Calculations on Zn8Sc3Ti10Ta3O40 (No. 6) with DFT-r2SCAN yield a formation energy of -2.92 eV per atom.
Calculations on LiCr4Mo(CO)20(C2HNF2)3(CN)F2 (No. 1) with r2SCAN+rVV10 yield a density of 2.14 g/cm³, an energy above competing phases of 551 meV/atom and a cohesive energy of 5.46 eV/atom.